DFT results

When S on N's site next to Zr on Al's site in wurtzite AlN [P63mc] (charge -1, spin 1/2, about C1 symmetry, nucleus: Al with 4 N at 1.86 to 1.96 Å, 2.68 Å from the atom with the most spin) is calculated with r2SCAN on HSE06 geometries (remark: the ground state is unsure), the ²⁷Al quadrupolar coupling constant is -2.49 MHz and the spin density integrated over the atom's Voronoi cell is 0.041 electrons.
We ran HSE06 on the Mg<sub>Al</sub>–Si<sub>Al</sub> pair in corundum (Al<sub>2</sub>O<sub>3</sub>) (charge +1, spin 1/2, about C1 symmetry, nucleus: Al with 6 O at 1.85 to 1.95 Å, 1.94 Å from the atom with the most spin) and found that its ²⁷Al quadrupolar coupling constant is 4.28 MHz, its EFG asymmetry parameter η is 0.51, its spin density integrated over the atom's Voronoi cell is -0.005 electrons, its local s-channel spin population (PAW-sphere projection) is -0.002 electrons, its p contribution to the site's PAW-sphere spin magnetisation is -0.004 electrons and its d-orbital spin population in the atom's PAW sphere is -0.001 electrons.